formula, space group, method, result
Al6N2P3Sb, Pm, PBEsol, R at 589 nm 31.01 %; RI at 589 nm 3.408; extinction coefficient κ (λ = 589 nm) 0.573; RI at 193 nm 1.757; extinction coefficient κ (λ = 193 nm) 2.531
V3SnO8, P2, PBEsol, R at 589 nm 19.62 %; RI at 589 nm 2.580; extinction coefficient κ (λ = 589 nm) 0.153; RI at 193 nm 2.142